{"formula": "ZnCN2", "sg": "R-3m", "xc": "PBEsol", "c33 [GPa]": 412.7, "c44 [GPa]": 10.43, "Poisson's ratio (Voigt–Reuss–Hill average)": 0.378}
{"formula": "ordered CsCaAs0.5P0.5", "sg": "P4mm", "xc": "PBEsol", "c33 [GPa]": 35.82, "c44 [GPa]": 7.06, "Poisson's ratio (Voigt–Reuss–Hill average)": 0.277, "polycrystalline longitudinal sound velocity [km/s]": 3.281, "shear sound speed (polycrystalline) [km/s]": 1.823, "θD from the mean sound velocity [K]": 185.3}